With PET-OMAD-S (machine-learned potential), we obtain for Ge₂Sb₂Te₅ (space group P1, triclinic) an atomic volume of 29.9 Å³/atom.
Calculations on Y₃ScSi₆N₈O₆ (space group Cm, monoclinic) (+0.5% uniaxial strain along [100]) with SevenNet-0 (machine-learned potential) yield an atomic volume of 11.9 Å³/atom.
With SCAN, we obtain for CoFe (space group Pm-3m, cubic) a net spin moment of 2.40 Bohr magnetons per atom. In experiments on it, the saturation moment per atom is 2.5 μB (0 K).
Calculations on Pb₂Sn₂SeSTe₂ (space group Pm, monoclinic) (-0.5% biaxial strain in the (001) plane) with PBE (remark: doubtful: the gap is so narrow that the bands may be inverted) yield an average electron effective mass of 0.16 mₑ.
Calculations on Ti₁₂Pb₂TlSn (space group P-6m2, hexagonal) with MACE-MPA-0 (machine-learned potential) yield an elastic stiffness c11 of 130.6 GPa, an elastic stiffness c12 of 145.8 GPa, an elastic stiffness c13 of 73.09 GPa, an elastic stiffness c33 of 189.2 GPa and an elastic stiffness c44 of 7.61 GPa.
Calculations on Ge₃Si₅C₅Sn₃ (space group R3m, rhombohedral) (+4.5% biaxial strain in the (0001) plane, other dimensions held) with PET-OMat-S (machine-learned potential) yield a total energy per atom referenced to zero strain of 44.05 meV/atom and an average in-plane normal stress (+ tensile, − compressive) of 8.643 GPa.
With SCAN, we obtain for Ba4GeBr4 (space group P-43m) a theoretical bandgap of 0.29 eV.
With PBE0, we obtain for RbMgBi (space group P4/nmm, tetragonal) (on the lattice of KMgBi) a theoretical bandgap of 1.77 eV.
Calculations on BiI (space group P6₃/mmc, hexagonal) with vdW-DF-cx yield a density of electronic states g(E) within roughly 0.2 eV on either side of the Fermi level of 1.022 states/eV per atom and an avg. Fermi velocity v_F of 4.786 10⁵ m/s.
Calculations on Y2GaAlN4 (space group Pmm2) with optB88-vdW (remark: doubtful: it includes the strain energy of another functional's geometry) yield a heat of formation of -1.26 eV/atom.
Calculations on In₂NbSbO₈ (space group Cm, monoclinic) with optB88-vdW yield an average electron effective mass of 0.37 mₑ.
With PBE, we obtain for TmMn₄P₂ (space group P4₂/mnm, tetragonal) an atomic volume of 12.7 Å³/atom.